DFT results

Formula  System  Method  Remark  IP [eV]
Bi2SbAsSe3Te3  2D sheet  HSE06  doubtful  5.74
GaSbSeTe2  2D sheet  vdW-DF  doubtful  5.05
Cr4S3OBr4  2D sheet, under an in-plane biaxial strain of +0.5%  HSE03  doubtful: the step to a band edge, which was taken from another method's bands, may not hold here  6.87
WS2  2D sheet  HSE06@PBE  -  5.90
ordered Zr0.5Ti0.5Se2  2D sheet, under an in-plane biaxial strain of +2%  HSEsol  -  5.77
ZnWO4  2D sheet  LDA  -  7.96
Sb3GaSe4Te2  sheet, +1% biaxial strain in its plane  PBE  doubtful  5.06
Zr3SSe5  2D sheet, at the lattice parameters of Pt3SSe5  PBE  -  5.54
InS  2D sheet, at the lattice parameters of InSe  HSE06@PBE  -  6.12
MoSe2  2D sheet  LDA  -  5.40
CdI2  sheet  vdW-DF2  -  6.71
GeBi2Te4  2D sheet, uniaxially strained in-plane by +1%, normal to a shortest lattice vector  revPBE  doubtful  4.61